{"compound": "CoNiCu (110)", "space_group": "Imm2", "system": "10.1 Å film", "method": "MACE-MPA-0 (machine-learned potential)", "E_surf [J/m2]": 1.7}
{"compound": "Mg5ZnCdSe7", "space_group": "Imm2", "system": "neutral selenium vacancy (site 2 of 7), 28-atom cell", "method": "r2SCAN meta-GGA", "mean outward displacement of first-shell atoms from the defect site [angstrom]": -0.260, "largest atomic shift in the host crystal [angstrom]": 1.129}
{"compound": "ordered CdSe0.5Te0.5", "space_group": "Pmn21", "system": "substitutional bismuth impurity at the tellurium site, 12.5% Bi", "method": "r2SCAN meta-GGA", "lattice parameter along the a axis [angstrom]": 4.411, "unit-cell edge length b [angstrom]": 7.872, "c lattice constant [angstrom]": 7.384, "average of the 4 shortest interatomic distances from the doping site [angstrom]": 2.869, "ΔV/V (per-atom volumes) [%]": 0.266}
{"compound": "ordered AlP0.75As0.25", "space_group": "Amm2", "system": "neutral arsenic vacancy, under -1% of biaxial strain in the (001) plane, 32-atom cell", "method": "revPBE", "M_tot per cell [Bohr magnetons]": 1, "largest local spin magnetic moment μ_spin [Bohr magnetons]": 0.070}
{"compound": "CdZn2S3", "space_group": "R3", "system": "substitutional nitrogen impurity at the sulfur site (site 4 of 4), 1 in 12", "method": "DFT (PBE)", "lattice parameter along the a axis [angstrom]": 6.738, "c lattice constant [angstrom]": 19.42, "average of the 4 shortest interatomic distances from the doping site [angstrom]": 2.042, "ΔV/V (per-atom volumes) [%]": -3.973}
{"compound": "layered hexagonal scandium nitride", "method": "HSEsol", "calculated widest gap in the density of states around EF [eV]": 1.396, "calculated gap between the highest occupied and lowest unoccupied levels [eV]": 1.396, "experimental value": "ScN (Fm-3m): band gap 0.9 eV"}
{"compound": "CoAuGeSi (100)", "space_group": "Pmn21", "system": "3.6 Å film", "method": "RPBE", "remark": "doubtful: it includes the strain energy of another functional's geometry", "E_surf [J/m2]": 0.9}
{"compound": "CaRh2", "space_group": "Fd-3m", "method": "DFT (PBE)", "DOS within ~0.4 eV of EF [states/eV per atom]": 1.044}
{"compound": "ordered Cd0.25Zn0.75O (11-20)", "space_group": "P3m1", "system": "8.4 Å film", "method": "DFT (PBE)", "ionization potential [eV]": 5.9}
{"compound": "CaAg", "space_group": "Cmcm", "system": "(001) surface, 9.4 Å film", "method": "DFT (PBE)", "vacuum work function [eV]": 3.1}
{"compound": "dolomite-type SrB2SnO6", "space_group": "R-3", "system": "substitutional indium impurity at the tin site, 1 in 4", "method": "vdW-DF-cx", "remark": "doubtful: it includes the strain energy of another functional's geometry", "ΔE_sub [eV]": 2.5}
{"compound": "Ti12AlIn3N4", "space_group": "Im-3m", "system": "substitutional carbon impurity at the nitrogen site, 12.5% C", "method": "DFT (PBE)", "DOS within ~0.4 eV of EF [states/eV per atom]": 0.988}